Compound, Space group, System, Functional, Calculated band gap [eV], lab value
orthorhombic In₂S₃ (indium(III) sulfide), Cmc2₁, "2D slab, 2 layers", r2SCAN+D3(BJ)-ATM, 2.05, "bulk In2S3 (β, I41/amd): band gap = 2.0 eV (direct)"
(100) orthorhombic RuWO₄ surface, Cmmm, 6.8 Å film, DFT (PBEsol), 0.00, -